Simulation summary

NiAs-type SnCu (space group P6₃/mmc), wavelength: 633, thickness: 10 | r2SCAN+rVV10 | C*ab 3 | α_sol (flat surface) 21 % | daylight transmission through a film of thickness 10 nm 14 % | width of the hyperbolic energy window 0.00 eV
niobium indium carbide MAX phase, wavelength: 633, thickness: 10 | r2SCAN | C*ab 6 | α_sol (flat surface) 48 % | daylight transmission through a film of thickness 10 nm 24 % | width of the hyperbolic energy window 0.00 eV